DFT results

formula, space group, case, method, remark, energy of formation [eV]
Sr2Mg5Si3, P4mm, "neutral H interstitial, 30-atom cell, from the pure elements", MACE-MPA-0 (machine-learned potential), -, -0.4
Pb2AlTaO6, "R-3, #148", "neutral O vacancy defect, relative to the pure elements, supercell of 40 atoms", hybrid DFT (HSE06), doubtful: it includes the strain energy of another functional's geometry, 5.5
CoAl5, "I4/mcm, #140", "neutral antisite Al on the Co sublattice, 24-atom supercell, Co-rich conditions", OFR2, doubtful: it includes the strain energy of another functional's geometry, 3.3
LaPdAuSn2, P4/nmm, "neutral Sn-on-Pd antisite, 30-atom cell, from the pure elements", DFT (r2SCAN), -, 1.9
MgAg2TiSe4, "I-4, #82", "neutral Se vacancy defect, relative to the pure elements, supercell of 32 atoms", hybrid DFT (HSE06), doubtful: it includes the strain energy of another functional's geometry, 3.1
InAl4N5, Imm2, "neutral In-on-Al antisite (site 1 of 2), 50-atom cell, from the pure elements", hybrid DFT (HSE06), -, 3.6
AuInCr4S8, "F-43m, #216", "neutral Cr interstitial, relative to the pure elements, supercell of 28 atoms", AM05, doubtful: it includes the strain energy of another functional's geometry, 2.0
InGa6P7, "P1, #1", "neutral Ga vacancy defect (site 2 of 3), relative to the pure elements, supercell of 28 atoms", PET-OMat-S (machine-learned potential), -, 4.2
Sc2GaAl5N8, "Cm, #8", "neutral Al vacancy defect (site 4 of 4), relative to the pure elements, supercell of 64 atoms", r2SCAN+D3(BJ), -, 9.3
Zr3N2, R-3c, "neutral Zr interstitial, 30-atom cell, Zr-rich", MACE-MPA-0 (machine-learned potential), -, 6.4
GaAl2As3, "Pm, #6", "neutral As vacancy defect (site 1 of 6), relative to the pure elements, supercell of 24 atoms", hybrid DFT (HSE06), doubtful: it includes the strain energy of another functional's geometry, 3.9
Mg3ScPt12, "P4/mmm, #123", "neutral antisite Mg on the Pt sublattice (site 5 of 5), relative to the pure elements, supercell of 32 atoms", PET-MAD-S 1.6 (machine-learned potential), -, -1.1
Zr6C3N2, "C2/m, #12", "neutral C vacancy defect (site 1 of 2), relative to the pure elements, supercell of 33 atoms", DFT-PBEsol, -, 2.6
CoPdSb2, P-3m1, "neutral Co-on-Sb antisite, 36-atom cell, from the pure elements", DFT (r2SCAN), -, 1.4
Ca2CuZn4Ge3, "P-4m2, #115", "neutral Ge vacancy defect (4-fold site), relative to the pure elements, supercell of 30 atoms", DFT (r2SCAN), -, 1.3
Mo3VS5Se3, "P3m1, #156", "neutral antisite S on the Mo sublattice (site 1 of 3), relative to the pure elements, supercell of 36 atoms", HSE06+D3(BJ), doubtful: it includes the strain energy of another functional's geometry, 6.3
Ga3AlP3Sb, "R3m, #160", "neutral P vacancy defect (next to 4 Ga), relative to the pure elements, supercell of 32 atoms", vdW-DF2, doubtful: it includes the strain energy of another functional's geometry, 0.6
Zr6C5O, "C2/m, #12", "neutral Zr vacancy defect (site 1 of 2), relative to the pure elements, supercell of 36 atoms", DFT-PBEsol, -, 7.4
Si5Ge3Sn2, "Imm2, #44", "neutral Ge vacancy defect (site 3 of 3), relative to the pure elements, supercell of 30 atoms", DFT-PBEsol, -, 3.0
Nb4InGaC2, P-6m2, "neutral In vacancy, 32-atom cell, from the pure elements", DFT-PBEsol, -, 2.4
B2 WMo, -, "neutral antisite Mo on the W sublattice, 32-atom supercell, Mo-rich conditions", DFT-PBEsol, -, 0.0
LaRh2GaGe, "I4mm, #107", "neutral La vacancy defect, relative to the pure elements, supercell of 25 atoms", mBEEF, doubtful: it includes the strain energy of another functional's geometry, 4.2
Hg2ZnO3, "Cmc2_1, #36", "neutral O vacancy defect (2-fold site), relative to the pure elements, supercell of 36 atoms", DFT-PBEsol, -, 1.7
InGa4NAs4, "R3m, #160", "neutral Ga vacancy defect (site 1 of 4), relative to the pure elements, supercell of 40 atoms", DFT (r2SCAN), doubtful, 3.4